amorphous In-Zn mixed oxide with a molar In-to-Zn ratio of 1:3, O atom (bonded to 2 In and 2 Zn; 3.25 Å from the defect) at an O vacancy (charge +2; the missing O was bonded to 1 In and 3 Zn; nearest metals Zn at 2.2 Å, Zn at 2.4 Å, Zn at 2.4 Å, In at 2.6 Å and Zn at 3.1 Å) by r2SCAN (remark: such values missed their lab check; a learned potential made the glass) -> C_Q (e²qQ/h) of ¹⁷O -2.78 MHz, electric field gradient asymmetry parameter 0.45
amorphous In-Ga-Zn-O (In:Ga:Zn = 1:4:1), O atom (bonded to 1 In, 2 Ga and 1 Zn; to 1 In and 2 Ga without the defect; 3.96 Å from the defect) at an O vacancy holding two H (charge +2; as one H on metal and a hydroxyl; the missing O was bonded to 2 Ga and 1 Zn; nearest metals Ga at 1.8 Å, Ga at 1.9 Å, Zn at 2.6 Å, Ga at 2.9 Å and Ga at 3.7 Å) by LAK on r2SCAN geometries (remark: such values missed their lab check; a learned potential made the glass) -> C_Q (e²qQ/h) of ¹⁷O 1.84 MHz
amorphous In-Zn mixed oxide with a molar In-to-Zn ratio of 1:1, O atom (bonded to 3 In and 1 Zn; 3.05 Å from the defect) at an O vacancy holding one H (charge +1; as H on metal; the missing O was bonded to 2 In and 2 Zn; nearest metals Zn at 1.9 Å, In at 2.1 Å, Zn at 2.6 Å, In at 3.0 Å and In at 3.6 Å) by HSE06 on r2SCAN geometries (remark: such values missed their lab check; a learned potential made the glass; the sign means little, as η is near 1) -> C_Q (e²qQ/h) of ¹⁷O 3.89 MHz
amorphous In-Ga-Zn oxide (In:Ga:Zn = 3:2:1), O atom (bonded to 2 In and 1 Ga; to 3 In and 1 Ga without the defect; 3.40 Å from the defect) at an O vacancy with one H 6.8 Å away (charge +1; as H on metal; the missing O was bonded to 2 In, 1 Ga and 1 Zn; the metals nearest to the vacant site are Zn at 1.9 Å, In at 1.9 Å, Ga at 2.3 Å, In at 2.5 Å and In at 3.4 Å) by r2SCAN (remark: such values missed their lab check; a learned potential made the glass; includes a lasting rearrangement of the glass) -> C_Q (e²qQ/h) of ¹⁷O 4.78 MHz, electric field gradient asymmetry parameter 0.29
amorphous Ga2O3, O atom (bonded to 3 Ga; 2.87 Å from the defect) at an O vacancy (charge +2; the missing O was bonded to 3 Ga; nearest metals Ga at 1.7 Å, Ga at 2.1 Å, Ga at 2.8 Å, Ga at 3.1 Å and Ga at 3.6 Å) by LAK on r2SCAN geometries (remark: such values missed their lab check; a learned potential made the glass; includes a lasting rearrangement of the glass) -> C_Q (e²qQ/h) of ¹⁷O 5.01 MHz
amorphous Ga-Zn mixed oxide with a molar Ga-to-Zn ratio of 2:1, O atom (bonded to 3 Ga and 1 Zn; 3.81 Å from the defect) at an O vacancy holding two H (charge +2; as one H on metal and a hydroxyl; the missing O was bonded to 2 Ga and 2 Zn; nearest metals Ga at 1.7 Å, Ga at 2.3 Å, Zn at 2.4 Å, Zn at 2.5 Å and Ga at 3.5 Å) by LAK on r2SCAN geometries (remark: such values missed their lab check; a learned potential made the glass) -> C_Q (e²qQ/h) of ¹⁷O 3.74 MHz
amorphous In-Zn oxide (In:Zn = 1:2), O atom (bonded to 1 In and 3 Zn at 1.93 to 2.14 Å), defect-free, quenched sample 6 by r2SCAN (remark: such values missed their lab check; a learned potential made the glass) -> C_Q (e²qQ/h) of ¹⁷O 2.27 MHz, electric field gradient asymmetry parameter 0.49
amorphous In-Ga-Zn-O (In:Ga:Zn = 1:1:4), O atom (bonded to 1 In and 3 Zn; 3.65 Å from the defect) at an O vacancy with one H 2.9 Å away (charge -1; as H on metal; the missing O was bonded to 4 Zn; the metals nearest to the vacant site are Zn at 1.1 Å, Zn at 1.6 Å, Zn at 2.2 Å, Zn at 3.2 Å and Zn at 3.3 Å) by HSE06 on r2SCAN geometries (remark: such values missed their lab check; a learned potential made the glass; metals trap two of the electrons, and in HSE06 such forms are almost never as stable as charge +1; includes a lasting rearrangement of the glass) -> C_Q (e²qQ/h) of ¹⁷O 1.81 MHz
amorphous In-Ga-Zn-O (In:Ga:Zn = 2:3:1), O atom (bonded to 1 In and 2 Ga at 1.84 to 2.12 Å), defect-free quenched configuration #7 by HSE06 on r2SCAN geometries (remark: such values missed their lab check; a learned potential made the glass) -> C_Q (e²qQ/h) of ¹⁷O 5.81 MHz
amorphous In-Ga-Zn-O (In:Ga:Zn = 4:1:1), O atom (bonded to 3 In and 1 Zn at 2.07 to 2.19 Å), defect-free quenched configuration #5 by r2SCAN (remark: such values missed their lab check; a learned potential made the glass; the sign means little, as η is near 1) -> C_Q (e²qQ/h) of ¹⁷O 1.94 MHz, electric field gradient asymmetry parameter 0.95
amorphous In-Ga mixed oxide with a molar In-to-Ga ratio of 1:1, O atom (bonded to 2 In and 2 Ga; 2.91 Å from the defect) at interstitial H (charge +1; as a hydroxyl; nearest metals Ga at 2.5 Å, In at 2.6 Å, In at 2.9 Å, Ga at 3.1 Å and Ga at 3.2 Å) by LAK on r2SCAN geometries (remark: such values missed their lab check; a learned potential made the glass; the sign means little, as η is near 1) -> C_Q (e²qQ/h) of ¹⁷O -2.25 MHz
amorphous In-Ga-Zn-O (In:Ga:Zn = 3:1:1), O atom (bonded to 1 In and 3 Zn; 3.25 Å from the defect) at an O vacancy holding one H (charge +1; as H on metal; the missing O was bonded to 2 In and 2 Zn; nearest metals Zn at 1.9 Å, Zn at 1.9 Å, In at 2.1 Å, In at 2.5 Å and Zn at 3.7 Å) by r2SCAN (remark: such values missed their lab check; a learned potential made the glass) -> C_Q (e²qQ/h) of ¹⁷O -1.23 MHz, electric field gradient asymmetry parameter 0.40
amorphous Ga-Zn mixed oxide with a molar Ga-to-Zn ratio of 1:1, O atom (bonded to 1 Ga and 3 Zn at 1.85 to 2.08 Å), defect-free quenched configuration #8 by r2SCAN (remark: such values missed their lab check; a learned potential made the glass) -> C_Q (e²qQ/h) of ¹⁷O -3.24 MHz, electric field gradient asymmetry parameter 0.42
amorphous In-Zn mixed oxide with a molar In-to-Zn ratio of 1:5, O atom (bonded to 4 Zn; 3.53 Å from the defect) at an O vacancy (charge +2; the missing O was bonded to 4 Zn; nearest metals Zn at 1.9 Å, Zn at 2.2 Å, Zn at 2.5 Å, Zn at 2.5 Å and Zn at 3.3 Å) by LAK on r2SCAN geometries (remark: such values missed their lab check; a learned potential made the glass) -> C_Q (e²qQ/h) of ¹⁷O -1.96 MHz
amorphous In-Ga mixed oxide with a molar In-to-Ga ratio of 2:1, O atom (bonded to 2 In and 1 Ga; 3.71 Å from the defect) at an O vacancy holding one H (charge -1; as H on metal; the missing O was bonded to 3 In and 1 Ga; nearest metals In at 1.9 Å, Ga at 2.1 Å, In at 2.1 Å, In at 2.6 Å and In at 3.3 Å) by r2SCAN (remark: such values missed their lab check; a learned potential made the glass; the structure isn't a minimum in HSE06; it may ionize in a larger cell; metals trap two of the electrons, and in HSE06 such forms are almost never as stable as charge +1) -> C_Q (e²qQ/h) of ¹⁷O 5.24 MHz, electric field gradient asymmetry parameter 0.39
amorphous In-Ga-Zn oxide (In:Ga:Zn = 5:1:3), O atom (neighbours Ga at 1.88 Å (which has 5 O), Zn at 1.94 Å (5 O), Zn at 2.03 Å (4 O), In at 2.31 Å (6 O); 2.54 Å from the defect) at interstitial H (charge -1; as H on metal; nearest metals Zn at 1.7 Å, Zn at 1.9 Å, In at 2.3 Å, Ga at 2.4 Å and Zn at 3.1 Å) by LAK on r2SCAN geometries (remark: such values missed their lab check; a learned potential made the glass; usually not the lowest form at this charge) -> C_Q (e²qQ/h) of ¹⁷O 1.58 MHz, electric field gradient asymmetry parameter 0.48